## Mo(110) surface with a 1/2 ML (2×1) oxygen overlayer in threefold sites, surface Mo atom (bonded to O and 10 Mo, and to C of the adsorbate; 1.1 Å below the adsorbate-free surface's top heavy atom; one of 2 alike) beside reacted GaMe3 (split into C2H6Ga (on O) and CH3 (on Mo)), 0.89 nm⁻² coverage
r2SCAN ΔSCF on r2SCAN+rVV10 geometries results
remark: its lab check passed, but had no case like this; other products may be lower
core-level Mo 3d5/2 binding energy (from the Fermi level, calibrated to one measured line): 228.16 eV
core-level Mo 3d5/2 binding-energy shift (relative to the substrate's own line): 0.26 eV
initial-state part of the Mo 3d5/2 shift (relative to the substrate's own line): 0.35 eV
final-state (screening) part of the Mo 3d5/2 shift (relative to the substrate's own line): -0.09 eV